Calculated properties

PBEsol run on CsRbI2 in P4/mmm, neutral I vacancy, 32-atom cell finished: avg. 1NN radial relaxation around the defect (+ outward, − inward) = 0.030 angstrom, largest atomic shift in the host crystal = 0.071 angstrom
PBEsol run on galena (PbS) in Fm-3m, neutral Pb vacancy, 32-atom cell finished: avg. 1NN radial relaxation around the defect (+ outward, − inward) = 0.055 angstrom, largest atomic shift in the host crystal = 0.075 angstrom
PBEsol run on LiNiOS in No. 156, neutral O vacancy, 36 atoms/cell finished: avg. 1NN radial relaxation around the defect (+ outward, − inward) = 0.240 angstrom, largest atomic shift in the host crystal = 0.394 angstrom
PBEsol run on normal spinel Ga₂MgO₄, neutral Mg vacancy, 28 atoms/cell finished: avg. 1NN radial relaxation around the defect (+ outward, − inward) = 0.116 angstrom, largest atomic shift in the host crystal = 0.125 angstrom